When InBN2 (space group P-4m2) (3 GPa) is calculated with PBEsol (remark: doubtful), the relative permittivity ε_r (electronic contribution, averaged over directions) is 8.144 and the static refractive index n(0) averaged over directions is 2.854.

When Co2P2SeS (space group P2_1) is calculated with LDA+U, the relative permittivity ε_r (electronic contribution, averaged over directions) is 19.06 and the static refractive index n(0) averaged over directions is 4.366.

When Ba3MgO4 (space group R-3c) is calculated with r2SCAN, the relative permittivity ε_r (electronic contribution, averaged over directions) is 3.853, the static refractive index n(0) averaged over directions is 1.963 and the birefringence (n_e − n_o) is 0.058.

We ran r2SCAN on TiSiO4 (titanium orthosilicate) (space group Cmmm) and found that its relative permittivity ε_r (electronic contribution, averaged over directions) is 5.147 and its static refractive index n(0) averaged over directions is 2.269.

We ran PBEsol on GeN (space group Pnnm) (remark: doubtful) and found that its relative permittivity ε_r (electronic contribution, averaged over directions) is 6.890 and its static refractive index n(0) averaged over directions is 2.625.

We ran PBEsol on FrCs2ScF6 (space group I4/m) and found that its relative permittivity ε_r (electronic contribution, averaged over directions) is 2.416, its static refractive index n(0) averaged over directions is 1.554 and its birefringence (n_e − n_o) is 0.017.

We ran SOGGA on KHgBiBr3Cl3 (space group P1) and found that its relative permittivity ε_r (electronic contribution, averaged over directions) is 3.618 and its static refractive index n(0) averaged over directions is 1.902.

We ran PBEsol on Sr2CdB2O6 (space group C2/m) and found that its relative permittivity ε_r (electronic contribution, averaged over directions) is 3.477 and its static refractive index n(0) averaged over directions is 1.865.

When BiNbO4 (bismuth niobate) (space group Cmc2_1) (uniaxial [010] strain of +2.25%) is calculated with r²SCAN+D3(BJ), the relative permittivity ε_r (electronic contribution, averaged over directions) is 5.835 and the static refractive index n(0) averaged over directions is 2.416.

When Li4HgSb2 (space group R-3m) is calculated with PBEsol (remark: doubtful), the relative permittivity ε_r (electronic contribution, averaged over directions) is 8.926 and the static refractive index n(0) averaged over directions is 2.988.

When LiAgTa2O6 (space group R3) is calculated with r²SCAN+D3(BJ)-ATM, the relative permittivity ε_r (electronic contribution, averaged over directions) is 5.186, the static refractive index n(0) averaged over directions is 2.277 and the birefringence (n_e − n_o) is -0.020.

We ran r²SCAN+D3(BJ) on KNaZn2P2 (space group P4mm) (remark: doubtful) and found that its relative permittivity ε_r (electronic contribution, averaged over directions) is 7.481 and its static refractive index n(0) averaged over directions is 2.735.